First-principles data

orthorhombic PbSnSSe [Amm2], -3% uniaxial strain along [100] by DFT-LDA -> m<sub>e</sub>* 0.20 m0
monoclinic Al<sub>10</sub>P<sub>8</sub>SbAs [Pm] by DFT (PBE) (remark: doubtful) -> m<sub>e</sub>* 0.33 m0
Sn3GeO8 [Immm], +1.5% biaxial strain in the (100) plane by vdW-DF-C09 -> m<sub>e</sub>* 0.16 m0
orthorhombic In<sub>2</sub>Ga<sub>3</sub>P<sub>4</sub>As [Imm2], +1.6% biaxial strain in the (010) plane by DFT (PBE) -> m<sub>e</sub>* 0.04 m0
orthorhombic CdZnSnO<sub>4</sub> [Pmma], +3% uniaxial strain along [001], other dimensions held by DFT (PBEsol) (remark: doubtful: the gap is so narrow that the bands may be inverted) -> m<sub>e</sub>* 0.13 m0
BiSbGa<sub>2</sub>Te<sub>6</sub>, nanosheet, +6% biaxial strain in its plane by GLLB-SC -> m<sub>e</sub>* 0.20 m0
rhombohedral KLuS<sub>2</sub> (potassium lutetium sulfide) [R-3m], at 1 GPa by DFT (PBEsol) -> m<sub>e</sub>* 0.46 m0
SnGeBi4S8 [C2/m] by rev-vdW-DF2 -> m<sub>e</sub>* 0.22 m0
trigonal InAlSb<sub>2</sub> [P3m1] by DFT (PBE) (remark: doubtful: the gap is so narrow that the bands may be inverted) -> m<sub>e</sub>* 0.02 m0
tetragonal ZrSnC<sub>2</sub> [P-4m2] by DFT-LDA (remark: doubtful: the gap is so narrow that the bands may be inverted) -> m<sub>e</sub>* 0.30 m0
hexagonal Bi<sub>2</sub>ScAlO<sub>6</sub> [P-6m2] by DFT (PBE) -> m<sub>e</sub>* 0.29 m0
trigonal Ag<sub>4</sub>ClI<sub>3</sub> [P3m1], -1% uniaxial strain along [11-20] by DFT-LDA -> m<sub>e</sub>* 0.20 m0